Computed values

PET-MAD-S 1.6 (machine-learned potential) predicts that IrMgZn2 (space group I-4m2) has a bulk modulus of 124 GPa.
SevenNet-0 (machine-learned potential) gives Cu2LiS2Se2Ta (space group P2) a bulk modulus of 21 GPa.
GGA-PBEsol predicts that Ag2Au3Ba3 (space group Cmcm) has a bulk modulus of 42 GPa.
PET-OMat-S (machine-learned potential) gives LaMg8Sb6 (space group R-3) a bulk modulus of 40 GPa.